First-principles data

According to r2SCAN+rVV10 with HSE06 band edges, Al on In's site in InAlSb2 (P-4m2) (in the growth that favours it most) has a formation energy with the Fermi level at midgap of 0.01 eV.
According to r2SCAN with HSE06 band edges, Al substituting for Zr (Al_Zr) in CaZr(SO4)3 (R3c) (in the growth that favours it most) has a formation energy with the Fermi level at midgap of 0.91 eV.
At the r2SCAN+rVV10 with HSE06 band edges level, a Te-on-S antisite (Te_S) in Cu2MgSiTe3S (Cm) (in the growth that favours it most) (remark: Its formation energy is below zero at every Fermi level, so either the crystal takes up this defect in bulk, or a competing phase that would limit it isn't listed) shows a formation energy with the Fermi level at midgap of -0.33 eV.
According to r2SCAN+rVV10 with HSE06 band edges, a Cd-on-Zn antisite (Cd_Zn) in CdZn4Te4Se (Imm2) (site 4d at 0 0.2 0.03, in the growth that favours it most) has a formation energy with the Fermi level at midgap of 0.10 eV.
According to r2SCAN with HSE06 band edges, a Sn-on-Ti antisite (Sn_Ti) in TiSn7O16 (Immm) (in the growth that favours it most) (remark: Its formation energy is below zero at every Fermi level, so either the crystal takes up this defect in bulk, or a competing phase that would limit it isn't listed) has a formation energy with the Fermi level at midgap of -0.29 eV.
At the r2SCAN with HSE06 band edges level, Zr on La's site in La3AgSiSe7 (P63) (in the growth that favours it most) shows a formation energy with the Fermi level at midgap of 1.26 eV.
At the r2SCAN with HSE06 band edges level, vanadium substituting for Mg in chalcopyrite MgSiP2 (in the growth that favours it most) shows a formation energy with the Fermi level at midgap of 1.25 eV.
At the r2SCAN+rVV10 with HSE06 band edges level, a H interstitial defect (H_i) in Bi3B5O12 (Pnma) (in the growth that favours it most) shows a formation energy with the Fermi level at midgap of 0.47 eV.
At the r2SCAN with HSE06 band edges level, a F monovacancy (V_F) in alpha-KHF2 (I4/mcm) (in the growth that favours it most) shows a formation energy with the Fermi level at midgap of 0.71 eV.
According to r2SCAN+rVV10 with HSE06 band edges, In on Cd's site in chalcopyrite CdSnAs2 (I-42d) (in the growth that favours it most) (remark: further charges may be stable) has a formation energy with the Fermi level at midgap of -0.23 eV.
At the r2SCAN+rVV10 with HSE06 band edges level, a B monovacancy (V_B) in Na2B12I12 (P-1) (site 2i at 0.31 0.52 0.04, in equilibrium with the phases into which the crystal would decompose) shows a formation energy with the Fermi level at midgap of 3.88 eV.
According to r2SCAN+rVV10 with HSE06 band edges, Ni substituting for Mo (Ni_Mo) in MoSeS (P-3m1) (in the growth that favours it most) (remark: further charges may be stable) has a formation energy with the Fermi level at midgap of 2.56 eV.